First-principles data

We ran r2SCAN on one impact of a neutral 50 eV Ar atom on amorphous SiO2 with 1.4 free OH per nm² (incident at 30° from the normal, on a line that passes 1.65 Å from O 0.6 Å below the top and 1.90 Å from Si 1.2 Å below the top, slab at 0 K) (remark: not checked against measurements; one trajectory, not a mean; a learned potential made the glass) and found that its lasting energy change (of the relaxed slab and whatever left it, at rest, over the untouched slab and the free projectile) is 4.81 eV.